DFT results

monoclinic (P21/c) Hf0.5Zr0.5O2 with Ce on 9.38% of the cation sites, stress-free, one quasi-random Zr15Hf14Ce3O64 cell
functional: hybrid DFT (HSE06)
ε_r^S (static, mean): 19.4
minimum principal value of the static relative permittivity tensor at fixed strain: 16.7
intermediate principal value of the clamped static dielectric tensor: 19.8
highest principal static k value at fixed strain: 21.7

tetragonal (P42/nmc) Hf0.5Zr0.5O2 with Sr on 6.25% of the cation sites and compensating vacancies on 3.12% of the O sites, stress-free, one quasi-random Hf15Zr15Sr2O62 cell
functional: r²SCAN+rVV10
remark: this method missed its lab check; the tetragonal cell is distorted, and is tetragonal only on average
ε_r^S (static, mean): 32.2
minimum principal value of the static relative permittivity tensor at fixed strain: 27.3
intermediate principal value of the clamped static dielectric tensor: 31.8
highest principal static k value at fixed strain: 37.6

monoclinic P21/c phase of ZrO2 with 1.56% of the O atoms removed for charge compensation and 6.25% of the cations replaced by Y, layer by layer, in adjacent cation planes normal to the b axis of the ferroelectric phase, stress-free, Zr30Y2O63 cell
functional: DFT (LDA)
ε_r^S (static, mean): 19.2
⟨ε_∞⟩: 5.20
minimum principal value of the static relative permittivity tensor at fixed strain: 15.9
intermediate principal value of the clamped static dielectric tensor: 20.1
highest principal static k value at fixed strain: 21.6

Sn-doped monoclinic ZrO2 (P21/c) with 37.5% of cation sites substituted, stress-free, one quasi-random Zr20Sn12O64 cell
functional: r²SCAN+rVV10
remark: the monoclinic phase is strongly distorted
ε_r^S (static, mean): 20.8
minimum principal value of the static relative permittivity tensor at fixed strain: 14.9
intermediate principal value of the clamped static dielectric tensor: 20.5
highest principal static k value at fixed strain: 27.0

tetragonal (P42/nmc) ZrO2 with Al on 18.8% of the cation sites and compensating vacancies on 4.69% of the O sites, stress-free, one quasi-random Zr26Al6O61 cell
functional: DFT (r2SCAN)
remark: the same calculation in r2SCAN+rVV10 missed its lab check; the tetragonal cell is distorted, and is tetragonal only on average
ε_r^S (static, mean): 25.7
minimum principal value of the static relative permittivity tensor at fixed strain: 20.6
intermediate principal value of the clamped static dielectric tensor: 27.2
highest principal static k value at fixed strain: 29.3

gadolinium-doped HfO2 in the polar Pca2_1 phase, Gd on 6.25% of cation sites with compensating V_O on 1.56% of O sites, (001) film at 0% biaxial strain, one quasi-random Hf30Gd2O63 cell
functional: DFT-PBEsol
remark: not checked against measurements
ε_r^S (static, mean): 22.5
static dielectric constant perpendicular to the film plane at constant strain: 23.3
⟨ε_∞⟩: 5.08
static dielectric constant along the long a axis at fixed strain: 20.0
strain-clamped static dielectric constant ε_bb: 24.4
static dielectric constant along the polar c axis at fixed strain: 23.3

Ba-doped, O-deficient tetragonal HfO2 (P42/nmc) with Ba on 3.12% of cation sites and compensating vacancies on 1.56% of O sites, clamped to the polar phase's (001) plane at +2% biaxial strain, in its own lowest orientation, one quasi-random Hf31BaO63 cell
functional: r²SCAN+rVV10
remark: this method missed its lab check; the tetragonal cell is distorted, and is tetragonal only on average
ε_r^S (static, mean): 36.1
out-of-plane static dielectric constant (constant strain, c axis in plane): 33.2
minimum principal value of the static relative permittivity tensor at fixed strain: 23.9
intermediate principal value of the clamped static dielectric tensor: 30.7
highest principal static k value at fixed strain: 53.7

monoclinic P21/c Hf0.5Zr0.5O2 co-doped with Gd (12.5%) and Ta (12.5%) on the cation sublattice, stress-free, one quasi-random Hf12Zr12Gd4Ta4O64 cell
functional: DFT-PBEsol
ε_r^S (static, mean): 20.6
minimum principal value of the static relative permittivity tensor at fixed strain: 16.5
intermediate principal value of the clamped static dielectric tensor: 21.5
highest principal static k value at fixed strain: 23.7

rutile TiO2, (001) film at -2% biaxial strain, space group P42/mnm, the ideal rutile cell's axes a ≤ b, single domain at 0 K and fixed strain
functional: r²SCAN+rVV10 with PBEsol's Born charges and ε∞
remark: this method missed its lab check; undoped rutile TiO2 comes out much too soft
directionally averaged static relative permittivity ε_r: 200
out-of-plane ε(0): 265
static dielectric constant along a: 167
static ε_r along b: 167
static permittivity parallel to the c axis: 265

Mg-doped, O-deficient tetragonal Hf0.5Zr0.5O2 (P42/nmc) with Mg on 3.12% of cation sites and compensating vacancies on 1.56% of O sites, clamped to the polar phase's (001) plane at -3% biaxial strain, in its own lowest orientation, one quasi-random Zr16Hf15MgO63 cell
functional: DFT (r2SCAN)
remark: the same calculation in r2SCAN+rVV10 missed its lab check
ε_r^S (static, mean): 49.6
static ε_r normal to the film (constant strain, C_4 axis along the film normal): 18.0
minimum principal value of the static relative permittivity tensor at fixed strain: 18.0
intermediate principal value of the clamped static dielectric tensor: 54.9
highest principal static k value at fixed strain: 75.9

anatase TiO2/ZrO2 (100) superlattice, 2 and 1 cation planes in turn, stress-free, space group C2/m, the ideal anatase cell's axes, single domain at 0 K and fixed strain
functional: DFT-PBEsol
remark: the same calculation in r2SCAN+rVV10 missed its lab check
directionally averaged static relative permittivity ε_r: 59.8
ε_⊥(ω = 0) normal to the layers: 57.0
static dielectric constant along a: 57.0
static ε_r along b: 95.5
static permittivity parallel to the c axis: 27.1

Mg-doped m-Hf0.5Zr0.5O2 (P21/c), 6.25 cat% Mg, with 3.12% compensating O vacancies, clamped to the polar phase's (111) plane at +2% biaxial strain, in its own lowest orientation, one quasi-random Hf15Zr15Mg2O62 cell
functional: DFT (r2SCAN)
remark: not checked against measurements
ε_r^S (static, mean): 19.9
zero-frequency out-of-plane permittivity, strain-clamped, with long axis roughly 55° and twofold axis roughly 55° from the film normal and the normal in the obtuse monoclinic angle: 19.5
⟨ε_∞⟩: 4.68
minimum principal value of the static relative permittivity tensor at fixed strain: 17.0
intermediate principal value of the clamped static dielectric tensor: 20.2
highest principal static k value at fixed strain: 22.5